DFT results

Formula & System & Functional & Remark & ΔE‡ relative to the adsorbed reactants [eV] & TS energy relative to isolated reactants [eV] & Reverse barrier from the adsorbed products [eV] \\
\hline
(101)-oriented alpha-cristobalite SiO$_{2}$ with a silanol number of 4.9 OH/nm2 (all single silanols) & reaction O-AlMe2* + Me2NNH2 → O-AlMe(NHNMe2)* + CH4 (co-reactant's ligand exchange; following O-H* + AlMe3 → O-AlMe2* + CH4; the grafted Al is bonded to one O and one OH of the surface), cell area 1.63 nm² & RPBE//r²SCAN+rVV10 & r2SCAN+rVV10 missed its lab check on barriers & 0.93 & 0.40 & 0.73 \\